{"formula": "single Ru_Si defect 4.2 Å beneath the Si-terminated TaSi2(10-12) surface", "xc": "rev-vdW-DF2", "remark": "this method missed its lab check on pure metals", "substitution energy of Ru for Si relative to bulk Ru and bulk Si [eV]": 1.66}